Formula	Symmetry	Method	Energy separation ΔE to the next valence band [eV]
K2Bi(CO3)(PO4)	P21/m	r²SCAN	0.00